Computed values

Crystal, Space group, System, Method, Remark, Result
ZrSiO4, I41/amd, Al on Si's site, DD-RSH-CAM, -, "Al off-site displacement, q = +1 0.26 Å"
wurtzite-phase AlN (0001) layer between two grounded Ti-terminated TiN (111) contacts, -, "8 cation planes thick, rock-salt TiN strained to fit the film, abrupt single-domain model, with 1/3 N added for each outermost cation at its top interface, polarized toward the top interface", PBEsol with a finer k-mesh on r2SCAN+rVV10 geometries, not checked against measurements; includes any change in the interface's reconstruction, "uncorrected N incorporation energy at the stoichiometric interface, referenced to N2 at 0 K -1.86 eV per N added"
the reaction Ru(C6H6)(chd)* → Ru(cyclo[CCHCHCHCHCH])(chd)* + H* on Al-terminated RuAl(100) precovered with 1.9 CH3CH(CH2)CH3 per nm², -, "1.61 nm² cell, chd: 1,3-cyclohexadiene", harmonic transition-state theory on RPBE//rev-vdW-DF2, "the barrier may be too low, as DFT didn't follow the whole path; any barrier to entering the layer is left out; may be too fast, as any rise to the separated fragments isn't counted", "log10(s_r) at 300 °C, with s_r the reactive sticking coefficient without blocking by the layer -17.8"
the gas-phase dissociation VH(OEt)3 → VH(OEt)2 + OEt, -, -, PBE0-D3(BJ)//ωB97X-D3(BJ), not checked against measurements; a structure keeps a stray imaginary mode, bond dissociation energy at 0 K 3.17 eV
polar orthorhombic HfO2 (space group Pca2_1) with 12.5% of the cations replaced by Gd and 6.25% of the anions replaced by F, -, "zero external stress, single Hf28Gd4O60F4 SQS cell, lowest-lying free (unconstrained) switching path found, 32-f.u. cell", DFT (LDA), not checked against measurements, "energy barrier to polarisation reversal, ΔE_b 59.3 meV per formula unit"
TaSi2 (tantalum disilicide), "P6222, #180", "Hf solute, element-rich limits at μ_i = μ_i(pure element) or where a vacancy formation energy reaches zero, other compounds neglected", optB86b-vdW on r2SCAN geometries, the same calculation in r2SCAN missed its lab check; this route is in doubt, "Q (V_Ta mechanism, equilibrium, Ta-rich, from the most stable site) 8.49 eV; activation energy for Ta-vacancy-mediated diffusion at equilibrium under Si-rich conditions, referenced to the most stable site 7.13 eV"
reaction Co(EtCp)2(g) + 2 SiH3N(CH3)2(g) → CoSi2(s) + 2 cyclo[C(CCH2)CHCHCHCH](g) + 2 CH3NCH2(g) + 7 H2(g), -, -, ωB97M(2) with measured sublimation enthalpies and rev-vdW-DF2's formation energy of the solid, the same calculation in ωB97M-V missed its lab check, heat of reaction at 298 K (ΔH) 8.10 eV
Ru(10-10) with its terrace covered by 4.4 F per nm², -, "etch step *RuF2 + *F → RuF3(g) (the Ru is an adatom, and takes F from the terrace), A = 0.92 nm² per surface cell", r2SCAN+rVV10, not checked against measurements; its electronic state is in doubt; r2SCAN+rVV10's magnetism here may be an artefact, "ΔE_r for forming the adsorbed products, before they desorb 0.03 eV"